Simulation summary

- CrMoN2 [Pmm2], -1% biaxial strain in the (001) plane: DFT (PBE) lattice parameter along the a axis 2.703 Å, cell parameter along the b axis 2.766 Å, c 4.840 Å, D_calc 8.073 g cm⁻³, average nearest-neighbor distance 2.085 Å, minimum first-shell coordination distance d_min of Cr 2.067 Å
- tetragonal B2CoV [#119], at 7.5 GPa: DFT (PBEsol) atomic volume 8.0 Å³ per atom